## Ta3Mo3Ge2Si (space group P-62m)
HSE12s results
density of states within about 0.2 eV of the Fermi energy: 0.253 states/eV per atom

## Ag2CuAsTe4 (space group I-4), +1% biaxial strain in the (110) plane
r2SCAN+D3(BJ)-ATM+SOC results
density of states within about 0.2 eV of the Fermi energy: 0.216 states/eV per atom

## LaPt3Al2 (space group P6/mmm)
vdW-DF-C09 results
density of states within about 0.2 eV of the Fermi energy: 0.332 states/eV per atom

## cubic ScCdPd$_4$ (space group F$\bar{4}$3m), on the lattice of ScCdNi4
mBEEF results
density of states within about 0.2 eV of the Fermi energy: 0.292 states/eV per atom